Computed values

Crystal & Space group & Theory & Remark & Result \\
\hline
orthorhombic Ir$_3$Mg$_2$Ta & Cmmm & r²SCAN & metallic, and in good metals electrons carry most of the heat & bulk modulus divided by modulus of rigidity 1.95; longitudinal sound velocity 4.70 km/s; sound velocity v$_T$ (shear mode) 2.59 km/s; Debye velocity 2.89 km/s; Debye temperature 347 K; glass limit of κ$_{lat}$ 0.89 W m-1 K-1 \\
tetragonal Ir$_2$PdZn$_4$ & I4/mmm & r²SCAN & - & L* 78; a* -1; CIELAB b* 7; chroma in the CIE L*a*b* colour space 7 \\
tetragonal Ba$_2$CuIrO$_6$ & I4/m & r²SCAN & - & band gap pressure coefficient -3.4 meV/GPa; calculated dE_g/d ln V 0.38 eV; calculated dE_g^dir/d ln V 0.09 eV; volume dependence of the magnetic moment, ∂ln m/∂ln V -0.14; bulk modulus 112 GPa \\
monoclinic HfNi$_2$Sn$_2$Zr & Pm & r²SCAN & - & closest Ni–Sn contact distance 2.62 Å; closest Hf–Ni contact distance 2.63 Å; closest Zr–Ni contact distance 2.64 Å \\
monoclinic Cu$_5$NiPt$_6$ & P2/m & r²SCAN & - & average Bader volume of Ni 9.9 Å^3; average Bader volume of Pt 16.8 Å^3; average Bader volume of Cu 10.0 Å^3 \\
hexagonal Bi$_3$Pt$_3$Sr & P6$_3$/m & r2SCAN+rVV10 & - & volume-specific absorption cross-section σ$_{abs}$/V of a small sphere in H₂O (400–700 nm) 17 μm²/μm³; volume-specific absorption cross-section σ$_{abs}$/V of a small sphere in H₂O (700–1350 nm) 7.4 μm²/μm³ \\
orthorhombic AgGaPd$_4$ & Cmmm & r²SCAN & - & elastic constant C$_{44}$ 75.2 GPa; elastic constant C$_{55}$ 40.9 GPa; elastic constant C$_{66}$ 77.2 GPa \\
tetragonal FeMoV$_2$ & P4/mmm & r²SCAN & - & magnetic polarization J 0.13 T; P(E$_F$) 15 % \\
Sc2ZrF11 & Ibam & r²SCAN & - & depth of the other spin channel's band edge below the valence band maximum 0.04 eV; E$_{CBM}$(opposite spin) − E$_{CBM}$ 4.75 eV \\
tetragonal Ir$_5$MnRh$_2$ & I4/mmm & r²SCAN & - & bulk elastic modulus 305 GPa \\
cubic Cu$_3$LaO$_{12}$Rh$_4$ & Im$\bar{3}$ & r2SCAN+U & - & quadrupole asymmetry parameter for rhodium 0.00; main component V$_{zz}$ of the EFG tensor at O 8.72 ×10²¹ V/m²; quadrupole asymmetry parameter for oxygen 0.85; O quadrupolar coupling constant C$_Q$ (absolute value) 5.40 MHz; highest ν$_{NQR}$(O) 1.46 MHz \\
tetragonal Cu$_2$GdO$_2$Te$_2$Y & P4mm & r²SCAN & - & Néel temperature 3.1 K; T$_{MF}$ 7.6 K; Weiss constant θ -7.9 K; total magnon bandwidth W$_{mag}$ 0.56 meV; largest spin-wave velocity 0.24 km/s \\
EuZnGeS4 & Fddd & r²SCAN & - & plasma frequency ω$_p$ 0.55 eV; square root of the mean-square Fermi velocity 0.80 ×10⁵ m/s; ρ$_{0λ}$ product 231 ×10⁻¹⁶ Ω m²; minimum plasma frequency 0.47 eV; plasma frequency along the direction where it is highest 0.63 eV; electrical resistivity times electron mean free path (ρ·λ) for transport along the best axis 195 ×10⁻¹⁶ Ω m² \\
cubic CdO$_{12}$Pu$_3$Rb$_4$ & Im$\bar{3}$m & r2SCAN+U & - & closest Pu–O contact distance 1.94 Å; closest Cd–O contact distance 2.36 Å; closest Rb–O contact distance 3.03 Å \\
rhombohedral Fe$_8$Nb$_3$Pt & R3m & r2SCAN + spin-orbit coupling & - & MAE density -1.77 MJ/m³; magnetic anisotropy energy (MAE) -0.22 meV per magnetic atom; spin-only magnetisation 1.24 T \\
rhombohedral Hf$_2$SbTe$_2$ & R$\bar{3}$m & r2SCAN+rVV10 & - & imaginary part of the dielectric constant due to interband transitions at 0.5 eV 13; imaginary part of the dielectric constant due to interband transitions at 0.75 eV 12; imaginary part of the dielectric constant due to interband transitions at 1 eV 17; imaginary part of the dielectric constant due to interband transitions at 1.25 eV 15; imaginary part of the dielectric constant due to interband transitions at 1.5 eV 7.7; imaginary part of the dielectric constant due to interband transitions at 2 eV 6.6 \\